triclinic In3Ga3NP4As [P1, No. 1], -1.5% biaxial strain in the (010) plane by HSE -> lattice parameter a 6.647 Å, lattice constant b 6.803 Å, lattice parameter c 7.417 Å, density ρ 5.049 g/cm^3, mean distance to the closest neighbouring atom 2.241 Å, distance from gallium to the closest atom in its first coordination shell 1.952 Å
tetragonal Fe2ZnSi [P4/mmm, No. 123], +3% uniaxial strain along [001] by GGA-PBEsol -> lattice parameter a 2.737 Å, lattice parameter c 5.915 Å, density ρ 7.689 g/cm^3, mean distance to the closest neighbouring atom 2.391 Å, distance from zinc to the closest atom in its first coordination shell 2.535 Å, longest Zn–X distance (X = first-shell neighbor) 2.958 Å
monoclinic ZrW2NbC4 [C2/m, No. 12], +0.8% biaxial strain in the (001) plane by r²SCAN -> lattice parameter a 10.52 Å, lattice constant b 3.174 Å, lattice parameter c 5.501 Å, density ρ 11.00 g/cm^3, mean distance to the closest neighbouring atom 2.184 Å, distance from niobium to the closest atom in its first coordination shell 2.231 Å
tetragonal ZnTl2CdF6 [P4/mmm, No. 123], at 3 GPa by HSE -> lattice parameter a 4.290 Å, lattice parameter c 8.446 Å, density ρ 7.485 g/cm^3, mean distance to the closest neighbouring atom 2.245 Å